Formula; Space group; System; Method; Result
BaCaRe2H18; P-3m1; under uniaxial strain of +1.2% in the [0001] direction; PBE; "lattice parameter a 5.028 Å; c-axis lattice parameter 9.385 Å; calculated density 4.590 g/cc; mean NN distance 1.783 Å; minimum first-shell coordination distance d_min of H 1.673 Å; largest H–ligand distance in the first coordination shell 2.066 Å"
WMoN2; P3m1; +1.5% biaxial strain in the (0001) plane; LDA; "lattice parameter a 2.867 Å; c-axis lattice parameter 11.25 Å; calculated density 12.77 g/cc; mean NN distance 2.149 Å; minimum first-shell coordination distance d_min of N 2.126 Å; largest N–ligand distance in the first coordination shell 2.227 Å"